DFT results

When Mn2O(PO4) in C2/c is calculated with DFT-r2SCAN, the enthalpy of formation is -2.25 eV per atom.
We ran r2SCAN+rVV10 on CsNbN2 in Fd-3m and found that its enthalpy of formation is -1.04 eV per atom.
When LiMnSb in F-43m is calculated with r2SCAN+rVV10, the enthalpy of formation is -0.32 eV per atom.
We ran DFT-PBE on AlLu2B6 in Pmma, orthorhombic and found that its enthalpy of formation is -0.55 eV per atom.
We ran r2SCAN+U on CsFeS2O8 in P-3m1, trigonal and found that its enthalpy of formation is -1.77 eV per atom.
We ran r2SCANh on CuCaN in P4/nmm, tetragonal (spin-unpolarized) and found that its enthalpy of formation is -0.17 eV per atom.
When InAlSnCl6 in Pc is calculated with DFT-r2SCAN, the enthalpy of formation is -1.40 eV per atom.
When Hg2GeTe4 in I-42m is calculated with r2SCAN+rVV10, the enthalpy of formation is -0.04 eV per atom.
We ran DFT-PBE on ZnMgTm in P-62m, hexagonal and found that its enthalpy of formation is -0.26 eV per atom.
We ran DFT-PBE on iridarsenite (IrAs2) and found that its enthalpy of formation is -0.47 eV per atom.
When SnInS2 in R-3m, rhombohedral is calculated with DFT-r2SCAN, the enthalpy of formation is -0.44 eV per atom.
When ThBa2O4 in Cmce, orthorhombic is calculated with DFT-r2SCAN, the enthalpy of formation is -3.37 eV per atom.
When AgLaOSe in Cmme, orthorhombic is calculated with DFT-r2SCAN, the enthalpy of formation is -2.20 eV per atom.
We ran DFT-r2SCAN on Os2ZrSn in Fm-3m and found that its enthalpy of formation is -0.28 eV per atom.
When CaO2 (tetragonal, I4/mmm) is measured, the formation enthalpy is -156.4 kcal/mol (298 K). We ran DFT-PBE on CaO2 in Pa-3, cubic (spin-unpolarized) and found that its enthalpy of formation is -1.93 eV per atom.
We ran DFT-r2SCAN on TiPaAsH in P4/nmm, tetragonal and found that its enthalpy of formation is -0.79 eV per atom.